DFT results

Q: What does PBEsol+DMFT give for Mn3Co (space group P63/mmc, #194)?
A: The largest screened d-shell local moment in the paramagnetic phase is 0.346 μ_B, the maximum equal-time d-shell moment is 2.054 μ_B and the quasiparticle mass enhancement factor m*/m_b is 1.483.

Task: estimate the r2SCAN+rVV10 result for ordered BiSe1.75S0.25 (space group Cm, #8) (-2.4% uniaxial strain along [010]).
Answer: calculated smallest valence-to-conduction band gap at the same k-point 0.974 eV